{"compound": "zirconium(IV) sulfide (ZrS2)", "system": "neutral vacant Zr site (Va_Zr) in a sheet, 36-atom simulation cell", "method": "PBE0@PBE", "remark": "doubtful", "IP [eV]": 7.3}
{"compound": "cristobalite-type germania", "space_group": "P4_12_12", "system": "(001)-oriented surface, t_film = 7.2 Å", "method": "HSE06@PBE", "IP [eV]": 9.4}
{"compound": "MnPtS4", "space_group": "P2/m", "system": "2D sheet, N = 2 layers", "method": "DFT (PBE)", "IP [eV]": 5.8}
{"compound": "SnPtS2Se2", "space_group": "Pm", "system": "sheet, 3 layers", "method": "DFT-LDA", "remark": "doubtful", "IP [eV]": 5.3}
{"compound": "vacancy-ordered double perovskite Cs2PtBr6", "space_group": "Fm-3m", "system": "(110) surface, 3.8 Å film", "method": "BLYP", "IP [eV]": 6.0}
{"compound": "hafnium titanate (HfTiO4)", "space_group": "P-42_1m", "system": "(100)-oriented surface, t_film = 9.4 Å", "method": "DFT (PBEsol)", "IP [eV]": 7.6}
{"compound": "Ga2PAs", "space_group": "C2/m", "system": "(100)-oriented surface, t_film = 13.1 Å", "method": "HSE06@PBE", "IP [eV]": 4.8}
{"compound": "t-zirconium dioxide", "system": "(100)-oriented surface, t_film = 3.6 Å", "method": "r2SCAN meta-GGA", "IP [eV]": 6.5}
{"compound": "NaNCO", "space_group": "R3m", "system": "(11-20)-oriented surface, t_film = 8.6 Å", "method": "r2SCAN+rVV10", "IP [eV]": 6.4}
{"compound": "HfSnO4", "space_group": "Cmmm", "system": "(100) surface, 10.1 Å film", "method": "rSCAN", "IP [eV]": 7.6}
{"compound": "C", "space_group": "Fd-3m", "system": "(111) surface, 16.5 Å film, hydrogen-capped", "method": "r2SCAN+rVV10", "IP [eV]": 3.5}
{"compound": "germanium(IV) sulfide (GeS2)", "space_group": "P4_2/nmc", "system": "2D sheet, 1L", "method": "HSE06@PBE", "IP [eV]": 6.3}
{"compound": "ScCdInO4", "space_group": "R3m", "system": "(11-20) surface, 7.0 Å film", "method": "DFT-LDA", "IP [eV]": 6.0}
{"compound": "MgGeBr6", "system": "Sn dopant on a Ge site (Sn_Ge) in a sheet, 1 out of 4", "method": "DFT (PBE)", "IP [eV]": 7.2}
{"compound": "Ga3Al2P5", "space_group": "R3m", "system": "(11-20)-oriented surface, t_film = 7.8 Å", "method": "revPBE", "IP [eV]": 5.3}
{"compound": "γ-TaNO", "system": "(001)-oriented surface, t_film = 6.4 Å", "method": "DFT (PBE)", "IP [eV]": 5.9}